Calculated properties

formula & case & theory & remark & result \\
\hline
gaseous Ta(NtBu)(NEtMe) & name: (tert-butylimido)(ethylmethylamido)tantalum & G0W0@ωB97X-D3(BJ)//ωB97X-D3(BJ) & not checked against measurements & binding energy of occupied level 7 (counted from the highest, with levels of like energy grouped) 12.8 eV; binding energy of occupied level 8 (counted from the highest, with levels of like energy grouped) 12.9 eV; binding energy of occupied level 9 (counted from the highest, with levels of like energy grouped) 13.3 eV; binding energy of occupied level 10 (counted from the highest, with levels of like energy grouped) 13.7 eV; binding energy of occupied level 11 (counted from the highest, with levels of like energy grouped) 14.3 eV; binding energy of occupied level 12 (counted from the highest, with levels of like energy grouped) 15.0 eV \\
gaseous La(NH2)3 & name: triamidolanthanum & G0W0@ωB97X-D3(BJ)//ωB97X-D3(BJ) & not checked against measurements & binding energy of occupied level 7 (counted from the highest, with levels of like energy grouped) 24.6 eV; binding energy of occupied level 8 (counted from the highest, with levels of like energy grouped) 25.0 eV; binding energy of occupied level 9 (counted from the highest, with levels of like energy grouped) 25.9 eV \\
gaseous MoO & name: molybdenum monoxide & G0W0@ωB97X-D3(BJ)//ωB97X-D3(BJ) & not checked against measurements & binding energy of occupied level 7 (counted from the highest, with levels of like energy grouped) 12.9 eV; binding energy of occupied level 8 (counted from the highest, with levels of like energy grouped) 12.9 eV; binding energy of occupied level 9 (counted from the highest, with levels of like energy grouped) 27.1 eV \\
gaseous Cu(NEtMe) & name: (ethylmethylamido)copper & G0W0@ωB97X-D3(BJ)//ωB97X-D3(BJ) & not checked against measurements & binding energy of occupied level 7 (counted from the highest, with levels of like energy grouped) 12.1 eV; binding energy of occupied level 8 (counted from the highest, with levels of like energy grouped) 13.0 eV; binding energy of occupied level 9 (counted from the highest, with levels of like energy grouped) 13.8 eV; binding energy of occupied level 10 (counted from the highest, with levels of like energy grouped) 14.5 eV; binding energy of occupied level 11 (counted from the highest, with levels of like energy grouped) 14.9 eV; binding energy of occupied level 12 (counted from the highest, with levels of like energy grouped) 15.3 eV \\
gaseous C2Cl4 & name: tetrachloroethylene & G0W0@ωB97X-D3(BJ)//ωB97X-D3(BJ) & - & binding energy of occupied level 7 (counted from the highest, with levels of like energy grouped) 14.9 eV; binding energy of occupied level 8 (counted from the highest, with levels of like energy grouped) 15.4 eV; binding energy of occupied level 9 (counted from the highest, with levels of like energy grouped) 17.1 eV; binding energy of occupied level 10 (counted from the highest, with levels of like energy grouped) 18.7 eV \\
gaseous SiFClI2 & name: chlorofluorodiiodosilane & G0W0@ωB97X-D3(BJ)//ωB97X-D3(BJ) & - & binding energy of occupied level 7 (counted from the highest, with levels of like energy grouped) 13.4 eV; binding energy of occupied level 8 (counted from the highest, with levels of like energy grouped) 13.6 eV; binding energy of occupied level 9 (counted from the highest, with levels of like energy grouped) 16.0 eV; binding energy of occupied level 10 (counted from the highest, with levels of like energy grouped) 16.6 eV; binding energy of occupied level 11 (counted from the highest, with levels of like energy grouped) 16.7 eV; binding energy of occupied level 12 (counted from the highest, with levels of like energy grouped) 18.9 eV \\
gaseous BH(NHMe)2 & name: bis(methylamino)borane & G0W0@ωB97X-D3(BJ)//ωB97X-D3(BJ) & - & binding energy of occupied level 7 (counted from the highest, with levels of like energy grouped) 14.9 eV; binding energy of occupied level 8 (counted from the highest, with levels of like energy grouped) 15.6 eV; binding energy of occupied level 9 (counted from the highest, with levels of like energy grouped) 17.0 eV; binding energy of occupied level 10 (counted from the highest, with levels of like energy grouped) 17.8 eV \\
gaseous Rh(acac) & name: (acetylacetonato)rhodium & G0W0@ωB97X-D3(BJ)//ωB97X-D3(BJ) & not checked against measurements; a ground state's spin is unsure; spin-contaminated & binding energy of occupied level 7 (counted from the highest, with levels of like energy grouped) 12.5 eV; binding energy of occupied level 8 (counted from the highest, with levels of like energy grouped) 13.0 eV; binding energy of occupied level 9 (counted from the highest, with levels of like energy grouped) 13.7 eV; binding energy of occupied level 10 (counted from the highest, with levels of like energy grouped) 13.8 eV; binding energy of occupied level 11 (counted from the highest, with levels of like energy grouped) 14.3 eV; binding energy of occupied level 12 (counted from the highest, with levels of like energy grouped) 14.5 eV \\
gaseous BH2(OiPr) & name: isopropoxyborane & G0W0@ωB97X-D3(BJ)//ωB97X-D3(BJ) & - & binding energy of occupied level 7 (counted from the highest, with levels of like energy grouped) 14.4 eV; binding energy of occupied level 8 (counted from the highest, with levels of like energy grouped) 15.4 eV; binding energy of occupied level 9 (counted from the highest, with levels of like energy grouped) 15.6 eV; binding energy of occupied level 10 (counted from the highest, with levels of like energy grouped) 16.0 eV; binding energy of occupied level 11 (counted from the highest, with levels of like energy grouped) 18.4 eV \\
gaseous V(O)H2 & name: dihydridooxovanadium & G0W0@ωB97X-D3(BJ)//ωB97X-D3(BJ) & not checked against measurements & binding energy of occupied level 7 (counted from the highest, with levels of like energy grouped) 13.3 eV; binding energy of occupied level 8 (counted from the highest, with levels of like energy grouped) 28.4 eV \\
gaseous Ta(NtBu)Br & name: bromo(tert-butylimido)tantalum & G0W0@ωB97X-D3(BJ)//ωB97X-D3(BJ) & not checked against measurements; a ground state's spin is unsure; spin-contaminated & binding energy of occupied level 7 (counted from the highest, with levels of like energy grouped) 13.2 eV; binding energy of occupied level 8 (counted from the highest, with levels of like energy grouped) 14.0 eV; binding energy of occupied level 9 (counted from the highest, with levels of like energy grouped) 15.3 eV; binding energy of occupied level 10 (counted from the highest, with levels of like energy grouped) 15.5 eV; binding energy of occupied level 11 (counted from the highest, with levels of like energy grouped) 17.8 eV; binding energy of occupied level 12 (counted from the highest, with levels of like energy grouped) 22.4 eV \\
gaseous MnOBr2 & name: dibromooxomanganese & G0W0@ωB97X-D3(BJ)//ωB97X-D3(BJ) & not checked against measurements & binding energy of occupied level 7 (counted from the highest, with levels of like energy grouped) 11.5 eV; binding energy of occupied level 8 (counted from the highest, with levels of like energy grouped) 11.7 eV; binding energy of occupied level 9 (counted from the highest, with levels of like energy grouped) 12.1 eV; binding energy of occupied level 10 (counted from the highest, with levels of like energy grouped) 12.3 eV; binding energy of occupied level 11 (counted from the highest, with levels of like energy grouped) 12.4 eV; binding energy of occupied level 12 (counted from the highest, with levels of like energy grouped) 13.2 eV \\
gaseous MoCl3Br2 & name: dibromotrichloromolybdenum & G0W0@ωB97X-D3(BJ)//ωB97X-D3(BJ) & not checked against measurements & binding energy of occupied level 7 (counted from the highest, with levels of like energy grouped) 11.4 eV; binding energy of occupied level 8 (counted from the highest, with levels of like energy grouped) 11.7 eV; binding energy of occupied level 9 (counted from the highest, with levels of like energy grouped) 12.4 eV; binding energy of occupied level 10 (counted from the highest, with levels of like energy grouped) 12.9 eV; binding energy of occupied level 11 (counted from the highest, with levels of like energy grouped) 13.3 eV; binding energy of occupied level 12 (counted from the highest, with levels of like energy grouped) 13.4 eV \\
gaseous W(CO)2(NO) & name: dicarbonyl(nitrosyl)tungsten & G0W0@ωB97X-D3(BJ)//ωB97X-D3(BJ) & not checked against measurements & binding energy of occupied level 7 (counted from the highest, with levels of like energy grouped) 15.2 eV; binding energy of occupied level 8 (counted from the highest, with levels of like energy grouped) 15.6 eV; binding energy of occupied level 9 (counted from the highest, with levels of like energy grouped) 16.3 eV; binding energy of occupied level 10 (counted from the highest, with levels of like energy grouped) 18.2 eV; binding energy of occupied level 11 (counted from the highest, with levels of like energy grouped) 18.6 eV; binding energy of occupied level 12 (counted from the highest, with levels of like energy grouped) 21.1 eV \\
gaseous V(OMe) & name: methoxovanadium & G0W0@ωB97X-D3(BJ)//ωB97X-D3(BJ) & not checked against measurements & binding energy of occupied level 7 (counted from the highest, with levels of like energy grouped) 15.0 eV; binding energy of occupied level 8 (counted from the highest, with levels of like energy grouped) 15.2 eV; binding energy of occupied level 9 (counted from the highest, with levels of like energy grouped) 21.5 eV; binding energy of occupied level 10 (counted from the highest, with levels of like energy grouped) 29.6 eV \\
gaseous Cu(OtBu) & name: (tert-butoxo)copper & G0W0@ωB97X-D3(BJ)//ωB97X-D3(BJ) & not checked against measurements & binding energy of occupied level 7 (counted from the highest, with levels of like energy grouped) 12.5 eV; binding energy of occupied level 8 (counted from the highest, with levels of like energy grouped) 12.7 eV; binding energy of occupied level 9 (counted from the highest, with levels of like energy grouped) 13.6 eV; binding energy of occupied level 10 (counted from the highest, with levels of like energy grouped) 14.9 eV; binding energy of occupied level 11 (counted from the highest, with levels of like energy grouped) 15.1 eV; binding energy of occupied level 12 (counted from the highest, with levels of like energy grouped) 17.5 eV \\
gaseous MoCl3(NEtMe) & name: trichloro(ethylmethylamido)molybdenum & G0W0@ωB97X-D3(BJ)//ωB97X-D3(BJ) & not checked against measurements & binding energy of occupied level 7 (counted from the highest, with levels of like energy grouped) 11.7 eV; binding energy of occupied level 8 (counted from the highest, with levels of like energy grouped) 12.2 eV; binding energy of occupied level 9 (counted from the highest, with levels of like energy grouped) 12.3 eV; binding energy of occupied level 10 (counted from the highest, with levels of like energy grouped) 12.6 eV; binding energy of occupied level 11 (counted from the highest, with levels of like energy grouped) 13.0 eV; binding energy of occupied level 12 (counted from the highest, with levels of like energy grouped) 13.2 eV \\
gaseous RuOI & name: iodooxoruthenium & G0W0@ωB97X-D3(BJ)//ωB97X-D3(BJ) & not checked against measurements; a ground state's spin is unsure & binding energy of occupied level 7 (counted from the highest, with levels of like energy grouped) 10.7 eV; binding energy of occupied level 8 (counted from the highest, with levels of like energy grouped) 10.9 eV; binding energy of occupied level 9 (counted from the highest, with levels of like energy grouped) 10.9 eV; binding energy of occupied level 10 (counted from the highest, with levels of like energy grouped) 11.6 eV; binding energy of occupied level 11 (counted from the highest, with levels of like energy grouped) 12.3 eV; binding energy of occupied level 12 (counted from the highest, with levels of like energy grouped) 12.7 eV \\
gaseous PhPO3H2 & name: phenylphosphonic acid & G0W0@ωB97X-D3(BJ)//ωB97X-D3(BJ) & - & binding energy of occupied level 7 (counted from the highest, with levels of like energy grouped) 13.2 eV; binding energy of occupied level 8 (counted from the highest, with levels of like energy grouped) 13.3 eV; binding energy of occupied level 9 (counted from the highest, with levels of like energy grouped) 13.8 eV; binding energy of occupied level 10 (counted from the highest, with levels of like energy grouped) 14.9 eV; binding energy of occupied level 11 (counted from the highest, with levels of like energy grouped) 14.9 eV; binding energy of occupied level 12 (counted from the highest, with levels of like energy grouped) 15.5 eV \\
gaseous SiBr(NMe2)2 & name: bromobis(dimethylamido)silicon & G0W0@ωB97X-D3(BJ)//ωB97X-D3(BJ) & not checked against measurements & binding energy of occupied level 7 (counted from the highest, with levels of like energy grouped) 11.0 eV; binding energy of occupied level 8 (counted from the highest, with levels of like energy grouped) 12.1 eV; binding energy of occupied level 9 (counted from the highest, with levels of like energy grouped) 12.4 eV; binding energy of occupied level 10 (counted from the highest, with levels of like energy grouped) 12.6 eV; binding energy of occupied level 11 (counted from the highest, with levels of like energy grouped) 13.3 eV; binding energy of occupied level 12 (counted from the highest, with levels of like energy grouped) 14.1 eV \\
gaseous Hf(allyl)(NMe2)3 & name: (allyl)tris(dimethylamido)hafnium & G0W0@ωB97X-D3(BJ)//ωB97X-D3(BJ) & not checked against measurements & binding energy of occupied level 7 (counted from the highest, with levels of like energy grouped) 11.6 eV; binding energy of occupied level 8 (counted from the highest, with levels of like energy grouped) 12.6 eV; binding energy of occupied level 9 (counted from the highest, with levels of like energy grouped) 12.9 eV; binding energy of occupied level 10 (counted from the highest, with levels of like energy grouped) 13.1 eV; binding energy of occupied level 11 (counted from the highest, with levels of like energy grouped) 13.4 eV; binding energy of occupied level 12 (counted from the highest, with levels of like energy grouped) 13.7 eV \\
gaseous Ru(MeCp)2 & name: bis(methylcyclopentadienyl)ruthenium & G0W0@ωB97X-D3(BJ)//ωB97X-D3(BJ) & not checked against measurements & binding energy of occupied level 7 (counted from the highest, with levels of like energy grouped) 12.7 eV; binding energy of occupied level 8 (counted from the highest, with levels of like energy grouped) 13.1 eV; binding energy of occupied level 9 (counted from the highest, with levels of like energy grouped) 13.2 eV; binding energy of occupied level 10 (counted from the highest, with levels of like energy grouped) 13.5 eV; binding energy of occupied level 11 (counted from the highest, with levels of like energy grouped) 13.9 eV; binding energy of occupied level 12 (counted from the highest, with levels of like energy grouped) 14.2 eV \\
gaseous SiCl2(NH3) & name: amminedichlorosilicon & G0W0@ωB97X-D3(BJ)//ωB97X-D3(BJ) & - & binding energy of occupied level 7 (counted from the highest, with levels of like energy grouped) 14.1 eV; binding energy of occupied level 8 (counted from the highest, with levels of like energy grouped) 17.2 eV; binding energy of occupied level 9 (counted from the highest, with levels of like energy grouped) 19.1 eV \\
gaseous NbOCl & name: chlorooxoniobium & G0W0@ωB97X-D3(BJ)//ωB97X-D3(BJ) & not checked against measurements & binding energy of occupied level 7 (counted from the highest, with levels of like energy grouped) 12.7 eV; binding energy of occupied level 8 (counted from the highest, with levels of like energy grouped) 12.9 eV; binding energy of occupied level 9 (counted from the highest, with levels of like energy grouped) 13.2 eV; binding energy of occupied level 10 (counted from the highest, with levels of like energy grouped) 24.0 eV; binding energy of occupied level 11 (counted from the highest, with levels of like energy grouped) 27.2 eV \\